According to r2SCAN on HSE06 geometries, a molybdenum-on-zinc substitution in wurtzite ZnO (charge +2, spin 1, about C3v symmetry, nucleus: O with 3 Zn at 2.03 Å and 1 Mo at 2.08 Å, 2.08 Å from the atom with the most spin) has a quadrupole coupling eQVzz/h of ¹⁷O of -0.95 MHz and a net spin on the atom (in its Voronoi cell) of 0.087 electrons.
At the HSE06 level, HfO$_2$:(Sr,Ta) in the polar Pca2₁ phase, on 3.12% and 6.25% of cation sites respectively (fully relaxed, single Hf$_{29}$Ta$_2$SrO$_{64}$ SQS) (remark: not checked against measurements) shows a lattice constant a of 5.256 Å, a lattice constant b of 5.042 Å and a lattice constant c of 5.073 Å.
At the RPBE on r2SCAN geometries level, a calcium-on-niobium substitution in hexagonal NbN (space group P-6m2, hexagonal) (remark: not checked against measurements; a structure wasn't relaxed in its final electronic state) shows a solution energy (against bulk Ca and bulk Nb) of 2.59 eV.
At the LAK on r2SCAN geometries level, an O atom (neighbours Ga at 1.85 Å (which has 4 O), Ga at 1.88 Å (3 O), Ga at 1.90 Å (5 O); 5.4 Å from the defect) at an O vacancy holding one H (charge 0; as H on metal; the missing O was bonded to 3 Ga; nearest metals Ga at 2.0 Å, Ga at 2.1 Å, Ga at 2.1 Å, Ga at 3.0 Å and Ga at 3.2 Å) in non-crystalline Ga$_2$O$_3$ (remark: not checked against measurements; a learned potential made the glass; this form is never the stable one in HSE06) shows an isotropic ¹⁷O hyperfine coupling of -45.6 MHz, a principal ¹⁷O hyperfine value (smallest in size) of -35.6 MHz, a principal ¹⁷O hyperfine value (middle in size) of -35.8 MHz and a principal ¹⁷O hyperfine value (largest in size) of -65.3 MHz.
According to rev-vdW-DF2, the reaction CH3CH2I* → CH2CH2I* + H* on Ru(0001) precovered with 1.9 chd per nm² (1.59 nm² cell, chd: 1,3-cyclohexadiene) (remark: this method missed its lab check on clean surfaces' barriers; only an estimate, as no saddle converged; a reactant or product has no intact minimum; the clean surface's cell may differ in width; the clean surface's value is doubtful; further bonds break past the saddle) has an energy of the transition state less that on the clean surface, both relative to the gas of 1.05 eV.
At the r2SCAN level, a Zn atom (bonded to 4 O; 3.64 Å from the defect) at interstitial H (charge -1; as H on metal; nearest metals Zn at 1.7 Å, Ga at 1.9 Å, Zn at 2.1 Å, Ga at 2.4 Å and Zn at 2.9 Å) in amorphous indium gallium zinc oxide with an atomic ratio of In:Ga:Zn = 1:3:6 (remark: not checked against measurements; a learned potential made the glass; usually not the lowest form at this charge; without the cell's charged background, about 0.2 eV higher per unit of positive charge; with the core hole its sign may differ) shows an initial-state Zn 1s binding-energy shift (relative to its element's mean in the defect-free film) of -0.02 eV and an initial-state Zn 1s binding-energy shift (relative to the same atom without the defect) of 0.20 eV.
According to HSE06, the potassium interstitial in ζ-Nb$_2$O$_5$ (remark: a lower state may be missing; a further charge may be stable; this method missed its lab check) has a highest stable charge of 1 e and a lowest stable charge of 0.00 e.
According to r2SCAN+rVV10, SiH3(NMe2) adsorbed on hydroxylated tetragonal SrTiO3(001), SrO-ended, with 3.3 OH that bridge two Sr and 3.3 lattice OH per nm² (coverage 0.83 per nm², intact) (remark: not checked against measurements; the real surface's reconstruction is left out; the surface is metastable, as it has a lower form; a bond of the surface opens) has an adsorption energy (negative if bound) of -1.65 eV.
According to r2SCAN+rVV10, a shorted capacitor of tetragonal (P4mm) PbTiO3 (001) between Al(001) electrodes (16 cation planes thick, ending in TiO2 below and PbO above, fcc Al strained to fit the film, abrupt single-domain model, polarized toward the top interface, planes counted from the interface that the polarization points away from) (remark: not checked against measurements) has a density of states at the Fermi level in cation plane 1 of 0.47 per eV per cation, a density of states at the Fermi level in cation plane 2 of 0.0081 per eV per cation, a density of states at the Fermi level in cation plane 3 of 0.31 per eV per cation, a density of states at the Fermi level in cation plane 4 of 0.0019 per eV per cation, a density of states at the Fermi level in cation plane 5 of 0.14 per eV per cation and a density of states at the Fermi level in cation plane 6 of 0.00058 per eV per cation.
According to r2SCAN, a Zn atom (bonded to 4 O; 2.92 Å from the defect) at an O vacancy with one H 4.0 Å away (charge -1; as H on metal; the missing O was bonded to 2 Ga and 2 Zn; the metals nearest to the vacant site are Ga at 1.3 Å, Zn at 1.8 Å, Zn at 2.1 Å, Zn at 3.2 Å and Zn at 3.4 Å) in a-Ga-Zn-O (cation ratio Ga:Zn = 1:1) (remark: not checked against measurements; a learned potential made the glass; metals trap two of the electrons; without the cell's charged background, about 0.2 eV higher per unit of positive charge; with the core hole its sign may differ) has an initial-state Zn 1s binding-energy shift (relative to its element's mean in the defect-free film) of 0.17 eV and an initial-state Zn 1s binding-energy shift (relative to the same atom without the defect) of -0.23 eV.
At the ωB97M-V//r2SCAN+rVV10 level, the reaction Mg(tfac)* + F* → Mg vacancy + MgF(tfac)(g) (tfac = trifluoroacetylacetonate) at a top Mg atom (originally bonded to 5 F) on (110) surface of MgF$_2$ (periodic surface cell, 1.58 nm² in area) (remark: not checked against measurements) shows a desorption energy of the etch product of 5.71 eV.
At the PBEsol level, the band of the Hf-Cl stretch of Cl bonded to Hf (the lower in wavenumber of 2 such; one mode per cell) at the reacting site after the step HfCl4 → HfCl3* + Cl* on clean bixbyite-type In$_2$O$_3$(111) surface (computational cell 1.8 nm² in area) (remark: the product may have lower forms) shows a mean length of the stretching bonds of 2.354 Å.